Simulation summary

- (111) surface of germanium with every outermost atom terminated by a single hydrogen atom, etch step (*Ge)GeH3 + *Ge-H → *Ge + *Ge + GeH4(g) (GeH4 leaving, with a neighbour's H; once the site has reacted with 2 H2), computational cell spanning 1.25 nm² in the surface plane: r2SCAN+rVV10 Ge-H distance at the transition state (a bond that the reaction forms) 1.62 Å, scissile Ge–H bond length in the transition structure 1.93 Å, TS bond distance of the Ge–Ge bond cleaved in the reaction 3.28 Å